Calculated properties

Rh2PdSi in Pnma
functional: DFT-r2SCAN
net magnetic moment μ: 0.0 μB/atom